Relaxed structures from a DFT study of interstitial H at the Ga core of the 30° Shockley partial in GaSb (F-43m)

They can include metastable forms and reference structures, such as a clean host or a free molecule. Learned potentials proposed many of the starting structures, and made any amorphous part.

The defect in the dipole's cell (Ga288HSb288, net moment 0.2 μB), relaxed in r2SCAN:
577
Lattice="23.1983 -21.2788 1.0439 21.9976 21.2788 -0.9209 0 0 17.3492" pbc="T T T"
Sb 13.518 10.177 -0.388
Ga 31.074 11.067 -0.31
Sb 18.605 6.636 -0.194
Sb 26.128 6.626 -0.163
Ga 21.113 7.512 -0.16
Ga 28.62 7.51 -0.224
Sb 21.087 10.167 -0.174
Sb 28.591 10.159 -0.226
Ga 16.043 11.049 -0.246
Ga 23.591 11.048 -0.169
Sb 16.073 13.715 -0.22
Ga 26.093 14.589 -0.163
Sb 23.708 3.084 -0.075
Ga 18.672 3.982 -0.119
Ga 26.197 3.974 -0.106
Sb 23.594 13.704 -0.132
Ga 18.594 14.595 -0.142
Sb 26.121 17.244 -0.083
Sb 18.66 17.255 -0.052
Ga 21.182 18.154 -0.024
Ga 16.462 0.449 0.066
Ga 23.831 0.433 0.055
Sb 14.019 -0.484 0.161
Ga 14.039 -3.144 0.312
Ga 29.063 -3.1 0.259
Sb 34.225 -3.89 0.423
Ga 11.61 -6.824 0.503
Ga 34.212 -6.578 0.535
Sb 11.628 -4.212 0.512
Sb 9.08 -7.582 0.643
Ga 6.609 -3.13 0.774
Ga 36.771 -3.089 0.92
Sb 6.648 -0.455 0.934
Ga 4.213 0.479 1.044
Sb 44.59 -0.458 1.183
Ga 42.116 0.451 1.248
Sb 4.564 3.119 1.295
Sb 37.022 -0.433 1.364
Ga 7.119 3.985 1.364
Sb 7.18 6.646 1.473
Ga 37.348 4.079 1.598
Sb 37.362 6.713 1.649
Ga 9.717 7.496 1.69
Sb 12.363 3.041 1.836
Sb 34.841 3.296 1.794
Ga 32.36 7.566 1.801
Sb 32.343 10.204 1.83
Ga 12.256 11.089 1.755
Sb 14.811 6.632 1.866
Sb 29.884 6.643 1.936
Sb 17.313 10.174 1.936
Sb 10.366 -0.673 2.01
Ga 14.866 3.972 1.96
Ga 29.935 3.991 1.992
Sb 22.373 6.625 2.018
Ga 17.328 7.514 1.96
Ga 24.872 7.507 2.007
Sb 24.842 10.159 1.996
Ga 27.339 11.04 1.952
Ga 19.827 11.052 1.993
Sb 19.842 13.711 2.029
Sb 27.332 13.689 1.985
Ga 22.352 14.596 2.048
Sb 32.488 -0.467 2.11
Sb 19.944 3.091 2.073
Sb 27.459 3.089 2.065
Ga 22.442 3.972 2.082
Sb 22.403 17.253 2.136
Ga 24.91 18.152 2.114
Sb 25.134 -0.455 2.214
Ga 20.098 0.443 2.246
Ga 27.624 0.437 2.168
Ga 34.795 0.716 2.179
Ga 22.769 -17.264 2.342
Sb 17.612 -0.45 2.294
Ga 12.737 0.437 2.275
Sb 20.263 -18.164 2.376
Sb 22.835 -14.609 2.424
Ga 25.347 -13.726 2.436
Ga 22.834 -6.64 2.439
Sb 22.772 -3.987 2.371
Ga 17.755 -3.102 2.399
Ga 25.274 -3.107 2.374
Ga 17.86 -13.698 2.489
Sb 17.857 -11.052 2.518
Sb 25.37 -11.068 2.468
Ga 20.356 -10.172 2.47
Ga 27.886 -10.191 2.515
Sb 20.332 -7.521 2.455
Sb 27.878 -7.53 2.49
Ga 15.316 -6.66 2.539
Sb 15.274 -4.008 2.488
Sb 30.349 -3.987 2.474
Ga 32.866 -3.087 2.531
Ga 30.395 -6.649 2.573
Ga 10.338 -3.261 2.619
Sb 32.942 -11.102 2.681
Ga 12.85 -10.216 2.66
Sb 12.836 -7.576 2.695
Sb 35.478 -7.508 2.741
Ga 7.825 -6.712 2.828
Sb 7.842 -4.071 2.888
Ga 38.011 -6.667 2.984
Ga 8.107 0.453 2.993
Sb 38.068 -4.003 3.073
Ga 40.613 -3.126 3.17
Sb 3.049 -0.46 3.217
Ga 0.578 0.456 3.283
Sb 40.864 -0.465 3.4
Ga 38.405 0.44 3.509
Sb 8.429 3.068 3.518
Sb 38.538 3.115 3.728
Ga 36.116 7.563 3.844
H 34.849 0.72 3.909
Ga 10.997 3.88 3.93
Sb 10.995 6.571 3.89
Ga 33.605 4.152 3.984
Sb 33.597 6.765 3.978
Ga 13.514 7.496 4.009
Sb 13.519 10.176 3.951
Ga 31.091 11.058 4.022
Sb 18.598 6.628 4.145
Ga 28.629 7.522 4.112
Sb 28.597 10.171 4.11
Ga 16.04 11.056 4.093
Sb 16.063 13.723 4.124
Sb 16.153 3.089 4.171
Sb 31.19 3.106 4.154
Ga 18.666 3.972 4.222
Ga 26.2 3.974 4.23
Sb 26.138 6.627 4.171
Ga 21.108 7.509 4.179
Sb 21.087 10.166 4.162
Ga 23.592 11.05 4.168
Sb 23.604 13.707 4.203
Ga 18.585 14.596 4.2
Ga 26.108 14.595 4.172
Sb 26.158 17.254 4.25
Ga 31.289 0.441 4.295
Sb 23.713 3.087 4.259
Sb 18.641 17.256 4.297
Ga 21.161 18.152 4.319
Sb 21.395 -0.451 4.399
Sb 28.824 -0.457 4.387
Ga 16.294 0.445 4.434
Ga 23.879 0.437 4.374
Sb 23.997 -18.161 4.503
Ga 26.52 -17.263 4.516
Ga 21.51 -3.103 4.53
Ga 19.034 -17.263 4.565
Sb 19.086 -14.607 4.641
Sb 26.595 -14.607 4.607
Ga 21.588 -13.72 4.603
Sb 21.602 -11.064 4.635
Ga 24.109 -10.183 4.633
Sb 24.091 -7.527 4.616
Ga 26.602 -6.652 4.644
Ga 19.078 -6.644 4.627
Sb 19.019 -3.992 4.564
Sb 26.545 -3.995 4.566
Ga 29.053 -3.105 4.608
Sb 13.795 -0.479 4.553
Ga 29.12 -13.73 4.675
Sb 29.156 -11.065 4.698
Ga 16.607 -10.18 4.7
Sb 16.584 -7.533 4.692
Ga 14.012 -3.126 4.653
Sb 14.12 -11.084 4.794
Ga 31.683 -10.187 4.824
Sb 31.696 -7.509 4.768
Ga 11.547 -6.649 4.85
Sb 34.243 -3.895 4.773
Ga 34.219 -6.585 4.874
Sb 11.524 -3.98 4.865
Sb 9.073 -7.574 4.979
Ga 6.669 -3.143 5.104
Sb 6.915 -0.478 5.21
Ga 36.808 -3.115 5.251
Ga 4.416 0.453 5.335
Sb 44.506 -0.458 5.547
Ga 42.029 0.453 5.628
Ga 34.903 0.706 5.636
Sb 4.591 3.109 5.621
Sb 37.209 -0.485 5.695
Ga 7.134 3.977 5.683
Sb 7.191 6.641 5.798
Ga 37.37 4.084 5.928
Sb 37.369 6.716 5.994
Ga 9.724 7.495 6.021
Sb 34.876 3.277 6.109
Ga 12.256 11.09 6.093
Sb 12.324 3.023 6.191
Sb 14.799 6.617 6.209
Ga 32.352 7.575 6.179
Sb 32.341 10.211 6.183
Ga 14.846 3.95 6.306
Ga 29.925 3.994 6.314
Sb 29.878 6.646 6.275
Ga 17.319 7.505 6.298
Ga 24.874 7.505 6.339
Sb 17.31 10.167 6.27
Sb 24.84 10.157 6.331
Ga 19.825 11.047 6.328
Ga 27.337 11.035 6.291
Sb 27.326 13.683 6.329
Sb 32.659 -0.423 6.444
Sb 19.95 3.091 6.407
Sb 27.45 3.089 6.406
Ga 22.447 3.972 6.418
Sb 22.376 6.625 6.352
Sb 19.846 13.706 6.361
Ga 22.356 14.595 6.379
Ga 24.919 18.158 6.436
Ga 20.124 0.442 6.542
Ga 27.578 0.436 6.545
Sb 22.413 17.253 6.462
Sb 17.645 -0.456 6.564
Sb 25.101 -0.458 6.574
Sb 20.248 -18.163 6.721
Ga 22.758 -17.263 6.683
Sb 22.768 -3.989 6.713
Ga 17.758 -3.107 6.722
Ga 25.268 -3.109 6.715
Sb 22.828 -14.608 6.765
Ga 17.865 -13.695 6.827
Ga 25.34 -13.718 6.775
Sb 25.37 -11.061 6.805
Ga 20.357 -10.171 6.811
Sb 20.329 -7.52 6.799
Sb 27.885 -7.522 6.828
Ga 22.83 -6.642 6.78
Sb 15.278 -4.013 6.807
Sb 30.369 -3.969 6.811
Ga 12.573 0.424 6.774
Sb 17.858 -11.049 6.86
Ga 27.888 -10.184 6.855
Ga 15.322 -6.664 6.864
Ga 30.404 -6.635 6.909
Ga 32.891 -3.065 6.874
Sb 32.944 -11.104 7.018
Ga 12.85 -10.22 6.962
Sb 12.839 -7.582 6.96
Sb 35.474 -7.508 7.086
Ga 10.307 -3.256 7.143
Ga 7.819 -6.723 7.171
Ga 38.004 -6.66 7.335
Sb 7.818 -4.085 7.261
Sb 38.05 -3.994 7.445
Ga 40.593 -3.119 7.521
Sb 3.103 -0.452 7.476
Ga 7.936 0.478 7.498
Ga 0.627 0.458 7.558
Sb 10.291 -0.666 7.756
Sb 40.777 -0.454 7.795
Sb 8.391 3.089 7.874
Ga 38.301 0.489 7.956
Sb 38.52 3.147 8.09
Sb 10.985 6.577 8.232
Ga 36.11 7.577 8.186
Ga 10.976 3.89 8.279
Ga 33.618 4.045 8.335
Sb 33.62 6.692 8.313
Ga 13.508 7.498 8.347
Sb 13.519 10.176 8.288
Sb 28.591 10.159 8.448
Ga 16.043 11.049 8.429
Ga 31.074 11.066 8.36
Sb 16.172 3.085 8.506
Sb 31.166 3.127 8.488
Sb 18.605 6.635 8.48
Sb 26.128 6.625 8.511
Ga 21.114 7.512 8.514
Ga 28.62 7.509 8.454
Sb 21.087 10.167 8.5
Ga 23.591 11.048 8.505
Sb 16.074 13.715 8.457
Sb 23.594 13.704 8.542
Ga 18.595 14.594 8.532
Ga 26.093 14.589 8.51
Ga 31.366 0.487 8.596
Sb 23.707 3.084 8.599
Ga 18.673 3.982 8.555
Ga 26.197 3.974 8.572
Sb 26.121 17.244 8.59
Sb 18.662 17.252 8.622
Ga 21.183 18.154 8.649
Sb 21.343 -0.451 8.748
Sb 28.89 -0.452 8.696
Ga 16.462 0.449 8.74
Ga 23.831 0.432 8.725
Sb 24.008 -18.161 8.831
Ga 26.53 -17.265 8.841
Sb 14.019 -0.484 8.835
Ga 19.027 -17.261 8.913
Sb 26.6 -14.609 8.935
Ga 21.586 -13.72 8.944
Sb 19.005 -3.987 8.904
Sb 26.551 -3.99 8.901
Ga 21.498 -3.102 8.869
Ga 29.06 -3.102 8.943
Sb 19.083 -14.605 8.984
Ga 29.128 -13.739 9.006
Sb 21.605 -11.064 8.974
Sb 29.158 -11.072 9.033
Ga 16.596 -10.18 9.039
Ga 24.111 -10.181 8.973
Sb 16.569 -7.53 9.033
Sb 24.097 -7.525 8.953
Ga 19.064 -6.64 8.967
Ga 26.607 -6.647 8.981
Ga 14.039 -3.144 8.986
Sb 14.097 -11.056 9.133
Sb 31.692 -7.508 9.108
Sb 34.234 -3.889 9.123
Ga 31.682 -10.187 9.16
Ga 11.61 -6.824 9.177
Ga 34.211 -6.577 9.216
Sb 11.628 -4.212 9.186
Sb 9.079 -7.582 9.314
Ga 6.609 -3.131 9.448
Ga 36.778 -3.041 9.609
Sb 6.648 -0.455 9.607
Ga 4.213 0.48 9.716
Sb 44.598 -0.459 9.852
Ga 42.126 0.45 9.922
Sb 4.564 3.119 9.968
Ga 7.12 3.985 10.038
Sb 36.936 -0.391 10.077
Sb 7.18 6.646 10.147
Ga 37.318 4.067 10.297
Sb 37.357 6.703 10.333
Ga 9.718 7.497 10.364
Ga 12.257 11.091 10.43
Sb 12.363 3.04 10.51
Sb 34.835 3.228 10.507
Sb 14.812 6.631 10.541
Ga 32.352 7.58 10.482
Sb 32.339 10.214 10.504
Ga 14.867 3.972 10.635
Sb 29.883 6.642 10.613
Ga 17.328 7.514 10.634
Sb 17.313 10.173 10.61
Ga 27.338 11.04 10.626
Sb 10.366 -0.673 10.684
Sb 19.944 3.091 10.747
Sb 27.458 3.09 10.742
Ga 29.937 3.988 10.686
Sb 22.373 6.625 10.692
Ga 24.872 7.507 10.681
Sb 24.842 10.159 10.67
Ga 19.827 11.051 10.667
Sb 19.843 13.71 10.703
Sb 27.332 13.69 10.659
Ga 22.352 14.596 10.722
Sb 32.52 -0.438 10.813
Ga 27.609 0.437 10.85
Ga 22.442 3.972 10.756
Sb 22.404 17.252 10.81
Ga 24.91 18.151 10.788
Sb 25.124 -0.456 10.889
Ga 12.737 0.437 10.95
Ga 20.099 0.443 10.919
Ga 22.769 -17.264 11.016
Sb 22.769 -3.988 11.045
Ga 25.27 -3.108 11.05
Sb 17.613 -0.45 10.968
Sb 20.266 -18.165 11.053
Sb 22.835 -14.61 11.1
Ga 25.347 -13.726 11.11
Sb 25.37 -11.068 11.143
Ga 20.354 -10.174 11.145
Sb 20.33 -7.522 11.13
Ga 22.832 -6.641 11.114
Ga 17.755 -3.102 11.073
Ga 17.852 -13.701 11.168
Sb 17.855 -11.054 11.194
Ga 27.885 -10.191 11.19
Sb 27.877 -7.531 11.165
Ga 15.316 -6.659 11.214
Ga 30.392 -6.644 11.249
Sb 15.274 -4.007 11.162
Sb 30.35 -3.983 11.152
Ga 32.856 -3.058 11.211
Ga 12.849 -10.213 11.337
Ga 10.337 -3.261 11.293
Ga 34.809 0.711 11.329
Sb 32.943 -11.102 11.357
Sb 12.835 -7.574 11.37
Sb 35.48 -7.507 11.417
Ga 7.825 -6.712 11.5
Sb 7.842 -4.071 11.562
Ga 38.011 -6.658 11.657
Sb 38.071 -3.996 11.747
Ga 8.106 0.453 11.668
Ga 40.618 -3.127 11.844
Sb 3.053 -0.46 11.89
Ga 0.582 0.456 11.955
Sb 40.891 -0.471 12.071
Ga 38.427 0.4 12.169
Sb 8.429 3.068 12.193
Sb 38.542 3.09 12.402
Ga 36.11 7.569 12.519
Ga 10.997 3.879 12.604
Sb 10.995 6.57 12.565
Sb 13.519 10.175 12.626
Ga 33.621 4.18 12.661
Sb 33.59 6.785 12.654
Ga 13.514 7.496 12.683
Ga 31.089 11.065 12.697
Sb 16.153 3.089 12.846
Sb 31.207 3.096 12.83
Sb 18.599 6.628 12.82
Sb 26.137 6.628 12.846
Ga 28.628 7.524 12.786
Sb 21.087 10.166 12.837
Sb 28.596 10.173 12.784
Ga 16.041 11.056 12.767
Ga 23.593 11.05 12.843
Sb 16.064 13.723 12.795
Ga 26.108 14.596 12.847
Sb 23.711 3.087 12.934
Ga 18.666 3.972 12.897
Ga 26.198 3.974 12.905
Ga 21.108 7.509 12.854
Sb 23.604 13.708 12.878
Ga 18.587 14.594 12.875
Sb 26.157 17.254 12.925
Ga 31.271 0.416 12.984
Sb 18.645 17.253 12.97
Ga 21.163 18.151 12.993
Sb 21.392 -0.451 13.075
Sb 28.804 -0.456 13.065
Ga 16.296 0.445 13.108
Ga 23.874 0.437 13.051
Sb 23.999 -18.161 13.177
Ga 19.024 -17.266 13.239
Ga 26.521 -17.263 13.191
Sb 19.019 -3.991 13.239
Sb 26.541 -3.998 13.24
Ga 21.51 -3.103 13.205
Sb 13.796 -0.479 13.228
Sb 19.086 -14.61 13.315
Sb 26.596 -14.607 13.282
Ga 21.587 -13.721 13.277
Ga 29.121 -13.729 13.35
Sb 21.601 -11.065 13.31
Ga 24.108 -10.184 13.308
Sb 24.089 -7.528 13.291
Ga 26.599 -6.653 13.319
Ga 19.078 -6.643 13.301
Ga 14.012 -3.125 13.327
Ga 29.045 -3.102 13.282
Sb 29.157 -11.064 13.372
Ga 16.607 -10.177 13.375
Sb 16.585 -7.53 13.367
Sb 31.699 -7.505 13.441
Sb 34.249 -3.883 13.441
Sb 14.12 -11.079 13.469
Ga 31.683 -10.183 13.498
Ga 11.547 -6.646 13.525
Ga 34.218 -6.57 13.545
Sb 11.524 -3.979 13.539
Sb 9.072 -7.569 13.654
Ga 6.669 -3.144 13.779
Ga 34.897 0.705 13.847
Ga 36.817 -3.086 13.918
Sb 6.914 -0.479 13.885
Ga 4.414 0.452 14.011
Sb 44.518 -0.46 14.222
Sb 37.182 -0.462 14.348
Ga 42.046 0.452 14.296
Sb 4.591 3.109 14.297
Ga 7.134 3.977 14.358
Sb 7.191 6.642 14.472
Ga 37.345 4.073 14.581
Sb 34.878 3.205 14.743
Sb 37.367 6.707 14.661
Ga 9.725 7.496 14.695
Ga 32.345 7.59 14.849
Ga 12.256 11.092 14.766
Sb 12.324 3.023 14.866
Sb 14.799 6.617 14.883
Sb 29.877 6.646 14.949
Sb 17.31 10.167 14.944
Sb 32.338 10.221 14.859
Ga 14.846 3.95 14.98
Ga 29.93 3.993 14.971
Sb 22.376 6.626 15.027
Ga 17.319 7.505 14.972
Ga 24.874 7.505 15.014
Sb 24.84 10.158 15.007
Ga 19.826 11.047 15.003
Ga 27.337 11.036 14.966
Sb 19.846 13.706 15.037
Sb 27.326 13.684 15.004
Sb 32.744 -0.379 15.08
Sb 19.949 3.091 15.083
Sb 27.452 3.091 15.08
Ga 22.446 3.973 15.093
Ga 22.356 14.595 15.055
Sb 22.413 17.253 15.138
Ga 24.919 18.158 15.112
Sb 17.645 -0.455 15.24
Ga 20.124 0.443 15.218
Ga 27.567 0.439 15.219
Sb 25.094 -0.458 15.253
Sb 20.252 -18.163 15.391
Ga 22.759 -17.262 15.357
Sb 22.83 -14.607 15.438
Ga 25.341 -13.717 15.45
Sb 22.767 -3.99 15.388
Ga 17.758 -3.106 15.397
Ga 25.266 -3.109 15.389
Ga 12.573 0.424 15.449
Ga 17.86 -13.698 15.497
Sb 17.858 -11.051 15.534
Sb 25.371 -11.06 15.479
Ga 20.356 -10.172 15.485
Ga 27.889 -10.182 15.529
Sb 20.328 -7.521 15.474
Sb 27.888 -7.52 15.501
Ga 15.322 -6.662 15.538
Ga 22.83 -6.642 15.455
Sb 15.278 -4.012 15.482
Sb 30.374 -3.961 15.478
Ga 32.884 -3.017 15.519
Ga 12.849 -10.216 15.635
Sb 12.839 -7.579 15.634
Ga 30.406 -6.628 15.58
Sb 32.944 -11.103 15.692
Sb 35.475 -7.506 15.754
Ga 7.819 -6.723 15.849
Ga 10.307 -3.256 15.818
Sb 7.818 -4.085 15.937
Ga 38.005 -6.66 16.005
Sb 38.055 -3.996 16.103
Ga 40.596 -3.12 16.193
Sb 3.102 -0.452 16.154
Ga 0.626 0.457 16.237
Ga 7.935 0.478 16.173
Sb 10.291 -0.666 16.432
Sb 40.791 -0.456 16.458
Sb 8.391 3.088 16.549
Ga 38.32 0.493 16.565
Sb 38.522 3.148 16.74
Ga 36.111 7.577 16.847
Ga 33.621 4.042 16.936
Sb 10.985 6.577 16.907
Ga 10.976 3.89 16.954
Sb 33.622 6.69 16.971
Ga 13.508 7.498 17.022
Ga 31.381 0.485 17.203
Sb 16.172 3.086 17.181
Sb 31.17 3.128 17.151
Sb 21.342 -0.451 17.426
Sb 28.9 -0.449 17.358
Sb 24.008 -18.161 17.506
Ga 26.53 -17.265 17.517
Ga 21.498 -3.102 17.544
Ga 19.03 -17.26 17.581
Sb 26.601 -14.609 17.61
Ga 21.587 -13.719 17.617
Sb 21.605 -11.064 17.648
Ga 24.112 -10.181 17.647
Sb 24.098 -7.525 17.628
Ga 19.064 -6.64 17.641
Sb 19.005 -3.987 17.579
Sb 26.553 -3.988 17.575
Sb 19.084 -14.605 17.653
Ga 29.128 -13.739 17.68
Sb 29.158 -11.072 17.707
Ga 16.597 -10.18 17.712
Sb 16.569 -7.53 17.707
Ga 26.609 -6.646 17.653
Sb 14.097 -11.056 17.805
Ga 31.682 -10.187 17.834
Sb 31.693 -7.508 17.778
